Calculated properties

At the r2SCAN level, AgNbSeS2 (Cmc21) shows a volume of 19.3 Å³/atom.
At the PBEsol level, the (110) surface of PtNi5 (P4/mmm) (5.5 Å film) shows a net magnetic moment of 0.65 μB/atom.
At the BLYP level, a CoIr8Rh2(001) slab (C2/m, No. 12) (slab thickness = 11.6 Å) (remark: doubtful: it includes the strain energy of another functional's geometry) shows a surface energy of 2.22 J/m2.
At the r2SCAN level, a Br3CsZn(001) slab (C2/m, No. 12) (slab thickness = 11.6 Å) shows an electron affinity of 1.95 eV.
At the HSE06 level, In4Ni3 (C2/m, No. 12) shows a density of states within about 0.2 eV of the Fermi level of 0.381 states/eV per atom.
According to PBEsol+DMFT, a C2OTi6(001) slab (P4_2/mnm, No. 136) (slab thickness = 4.6 Å) has a largest lasting moment of a d shell in the paramagnet of 0.219 μB, a largest instantaneous moment of a d shell of 1.601 μB and a mass enhancement of the quasiparticles of 1.256.
According to HSE06, a RbScTe2(11-20) slab (R-3m, No. 166) (slab thickness = 6.4 Å) has a theoretical smallest direct gap of 1.698 eV.
According to HSEsol, the (100) surface of MgMnP (P4/nmm) (3.7 Å film) has a density of states within about 0.2 eV of the Fermi level of 0.125 states/eV per atom, a spin polarisation near the Fermi level of 82.16 % and a largest spin moment on one atom of 4.158 μB.
At the HSE06 level, a Pt2Ta(110) slab (I4/mmm, No. 139) (slab thickness = 11.9 Å) shows a density of states within about 0.2 eV of the Fermi level of 0.371 states/eV per atom.
At the EAM (force field) level, MgTiNi (P4/nmm) shows a lowest optical phonon at the zone centre (negative if imaginary) of 104.2 cm⁻¹.
According to r2SCAN, a substitutional phosphorus impurity at the sulfur site (PS) in SZr3 (Cmcm, No. 63) (on 1 of 6 sublattice sites) has a lattice constant a of 3.646 Å, a lattice constant b of 10.22 Å, a lattice constant c of 8.440 Å, a mean distance from the doped site to its 9 nearest neighbours of 2.769 Å and a change in volume per atom of 0.446 %.
According to PBEsol, a substitutional zinc impurity at the silver site (ZnAg) in AgAu5 (P-6m2, No. 187) (on 1 of 4 sublattice sites) (remark: doubtful) has a substitution energy of -0.41 eV.
At the r2SCAN level, Cr3Ge2V3 (R32, No. 155) shows a bulk modulus of 226 GPa.
According to optB86b-vdW, a substitutional cadmium impurity at the aluminum site (CdAl) (4-fold site) in Al3CuLa2Zn4 (P-4m2, No. 115) (with 16.7% cadmium) has a density of states within about 0.4 eV of the Fermi level of 0.527 states/eV per atom.
According to DD-RSH-CAM, a substitutional cobalt impurity at the calcium site (CoCa) in davemaoite (calcium metasilicate) (Pm-3m, No. 221) (with 25% cobalt) has a net spin moment of the cell of 3 μB.
At the r2SCAN level, a neutral antimony-site vacancy (VSb) in SbSc4Te3 (Cmmm, No. 65) (vs. pure elements, 32 atoms/cell) shows a formation energy of 2.92 eV.